Computed values

crystal & symmetry & system & method & result & expt. \\
\hline
RbLiZnF6 & P312 & - & PET-MAD-S 1.6 (machine-learned potential) & G$_{VRH}$ 11.75 GPa; isotropic Young's modulus in the Voigt–Reuss–Hill (VRH) scheme 30.75 GPa; C$_{11}$ 43.34 GPa; C$_{12}$ 20.52 GPa; C$_{13}$ 17.38 GPa; C$_{33}$ 44.26 GPa & - \\
mercury sulfide (HgS) & No. 136 & - & r2SCAN meta-GGA & cell parameter a 7.213 Å; c 4.227 Å; crystal density 7.027 g cm⁻³; average nearest-neighbour interatomic distance 2.518 Å & HgS (phase not stated): density 7.73 g/cm³ \\
La6Al3GaGe2 & C2 & - & PET-MAD-S 1.6 (machine-learned potential) & V/N 28.0 Å³/atom & - \\
HfNbMo2N4 & P2/m & on the lattice of HfZrMo2N4 & r2SCAN meta-GGA & N(E) within ~0.2 eV of E$_F$ 0.432 states/eV per atom & - \\